Simulation summary

Task: estimate the MACE-MPA-0 (machine-learned potential) result for the (1 1 0) surface plane of GeO2 [C222_1] (13.2 Å slab).
Answer: surface energy 1.11 J m⁻²

Q: What does r2SCAN give for the (10-10) surface of CoAu3Cu2Sn6 [P-3m1] (10.8 Å film)?
A: The DOS within ~0.2 eV of EF is 0.506 states/eV per atom.

Q: What does PW91 give for an atomically thin sheet of Bi2Sb2Se2STe3 (remark: doubtful)?
A: The conduction band minimum below the vacuum level is 4.77 eV.

Task: estimate the PBE result for Al5Sb3PAs [P1].
Answer: mass density 3.773 g/cm3, average distance from each atom to its closest neighbor 2.508 angstrom, length of lattice vector a 5.981 angstrom, b 7.305 angstrom, cell parameter along the c axis 7.330 angstrom and mean P–neighbor distance (4 nearest neighbors) 2.416 angstrom

Task: estimate the MACE-MPA-0+D3(BJ) (machine-learned potential) result for the (11-20) surface plane of MgZnTe2 [R3m] (6.6 Å slab).
Answer: surface energy 0.44 J m⁻²

Q: What does r2SCAN give for the Ta_Hf× defect in ZrTa2HfN2 [P4mm] (cell size N_atoms = 24)?
A: The DOS within ~0.4 eV of EF is 0.492 states/eV per atom.

Q: What does GFN1-xTB (tight binding) give for Ge5Si3 [P3m1]?
A: The calculated width of the largest electronic gap close to EF is 0.338 eV and the calculated gap between the highest occupied and lowest unoccupied levels is 0.338 eV.

Q: What does PBEsol give for the Ga_i× defect in LaPd2Ga3 [P6/mmm] (cell size N_atoms = 36)?
A: The DOS within ~0.4 eV of EF is 0.377 states/eV per atom.

Task: estimate the PBEsol result for Sr substituting for Ba in Ba2ZrRuO6 [P4/mmm] (1 in 8).
Answer: DOS within ~0.4 eV of EF 0.379 states/eV per atom, spin polarisation near the Fermi level -2.16 %, total magnetic moment per cell 4.578 μ_B and maximum local spin moment 0.607 μ_B

Q: What does PBEsol+D3 give for the Sn_Sb defect (next to 2 Ga and 2 In) in InGa3Sb4 [Amm2] (25% Sn-doped)?
A: The calculated gap between the highest occupied and lowest unoccupied levels is 0.000 eV.

Task: estimate the HSE06+D3(BJ) result for the (11-20) surface of Ga3AlAs4 [P3m1] (8.0 Å film).
Answer: conduction band minimum below the vacuum level 3.60 eV

Task: estimate the r2SCAN+D4 result for a neutral Ga vacancy (next to 1 Ga and 3 Se) in InGa3TeSe3 [P3m1] (under -0.75% of biaxial strain in the (0001) plane (on the ordered crystal's own axes), 32-atom cell, from the pure elements) (remark: doubtful: it includes the strain energy of another functional's geometry).
Answer: E_form 1.60 eV